Simulation summary

Formula	Space group	Case	Theory	Remark	Result
4H-SiC	-	nearest-neighbor V_C–Cl_C pair	HSE06	Cl_C–v_C(-1) has rearranged away from the named sites	magnetic moment (q = -1) 0 Bohr magnetons
ZnO0.964Se0.036	P63mc	random alloy	r2SCAN	-	avg. NN spacing (Zn–O) 1.98 Å; avg. NN spacing (Zn–Se) 2.35 Å
MnGaSn(001) surface	I4/mmm	terminated by Sn over Ga	r2SCAN	-	vacuum work function 4.66 eV
YScO2Se	P21/m	V_Y	HSE06	-	transition level (3-/-) above Ev 0.93 eV; transition level (3-/-) below Ec 2.32 eV
Ru3Al2B2(010) surface	Cmmm	terminated by B over Ru	r2SCAN	-	vacuum work function 5.12 eV
Sr2Au3Ga4Si(100) surface	P-4m2	terminated by SrAu2Ga2 over SrAuGa2Si	r2SCAN	-	vacuum work function 3.82 eV
ordered zinc-blende SiGe	-	cobalt interstitial migration, q=+1, unpaired electrons: 2	HSE06	-	energy barrier for migration in three dimensions 0.76 eV
BaZnOS	Cmcm	neutral V_O, O-rich	r2SCAN	-	E_f (unrelaxed) 5.17 eV; net moment change 0.0 Bohr magnetons
Cd3ZnS4	P-43m	S_Zn	r²SCAN with HSE06 band edges	-	double donor level (+/2+) above Ev 0.21 eV; double donor level (+/2+) below Ec 2.13 eV; donor level (0/+) above Ev 0.85 eV; donor ionization energy (0/+) 1.48 eV; acceptor ionization energy (-/0) 1.71 eV; acceptor level (-/0) below Ec 0.62 eV
InP	-	nearest-neighbor Mg_In–Be_In pair	r2SCAN	-	ΔE relative to the closest pair (lowest found, q = -2, d = 5.91 Å) -0.08 eV
SrPdTeO6	P312	(0001) surface, ending in half a plane of Sr over 3 O	r2SCAN	-	surface formation energy 0.99 J m-2
chalcopyrite ZnGeSb2(110) surface	I-42d	terminated by ZnGeSb2 over ZnGeSb2	r²SCAN+rVV10	-	outward relaxation of surface Zn atoms relative to the slab center -0.49 Å; outward relaxation of surface Ge atoms relative to the slab center -0.51 Å